Within DFT (PBE), CdMnO2 [C2/m] is found to have a shortest distance from Cd to its first shell of neighbours of 2.397 Å and a longest distance from Cd to its first shell of neighbours of 2.408 Å. Cd5HgS6 [Cm] was studied in DFT (PBEsol), where its shortest distance from Cd to its first shell of neighbours equals 2.524 Å and its longest distance from Cd to its first shell of neighbours equals 2.528 Å. Within r2SCAN meta-GGA, Cd4HfSnO8 [P2/m, #10] is found to have a shortest distance from Cd to its first shell of neighbours of 2.250 Å and a longest distance from Cd to its first shell of neighbours of 2.586 Å. Within PBE+D3(BJ), CdZnCl4 [C2/m] is found to have a shortest distance from Cd to its first shell of neighbours of 2.634 Å and a longest distance from Cd to its first shell of neighbours of 2.637 Å.